compound, symmetry, system, functional, remark, result
BaInGa2Ge, #44, -, r2SCAN, -, electron-phonon coupling constant λ 0.440; electrons' mean free path at 300 K 8.617 nm
Mo2RuNi, #65, -, r2SCAN, -, electron-phonon coupling constant λ 0.465; electrons' mean free path at 300 K 6.852 nm
InAuSn, #216, -, PBEsol, doubtful: two programs disagree under PBEsol, electron-phonon coupling constant λ 0.437
PtRh3, #25, same cell size and shape as PtAu3, PBEsol, doubtful, electron-phonon coupling constant λ 1.100; electrons' mean free path at 300 K 1.434 nm
Sc4SiSeS2, P2/m, -, r2SCAN, -, electron-phonon coupling constant λ 0.301; electrons' mean free path at 300 K 7.833 nm
Sc2RuAl, Fm-3m, -, PBEsol, -, electron-phonon coupling constant λ 0.325; electrons' mean free path at 300 K 6.356 nm
Ti2HfC3, #71, -, r2SCAN, -, electron-phonon coupling constant λ 0.229; electrons' mean free path at 300 K 18.61 nm
MoZn6, #225, -, PBEsol, -, electron-phonon coupling constant λ 0.504; electrons' mean free path at 300 K 15.45 nm